{"compound": "B4CCl6O", "space_group": "R3m", "system": "at p = 1.5 GPa", "method": "HSE06+D3", "lowest zone-centre optic mode frequency (negative when imaginary) [cm⁻¹]": 36.99}